formula, symmetry, case, theory, ionisation energy [eV], experiment
tetragonal SnO, -, "sheet, 2-layer slab", LDA, 4.55, "SnO (P4/nmm): ionisation energy 4.65 eV (film, p-type, measured in air, photoelectron spectroscopy in air)"
Sc4AlInN6, Cmmm, "(010) surface, 6.7 Å film", PBE, 3.70, -
ordered PbS0.5Se0.5(11-20) surface, "R-3m, rhombohedral", 8.5 Å slab, r2SCAN, 4.81, -
δ-GaSe, P63mc, "sheet, 3 layers", PBE+D3(BJ), 5.32, GaSe (phase not stated): ionisation energy 5.4 eV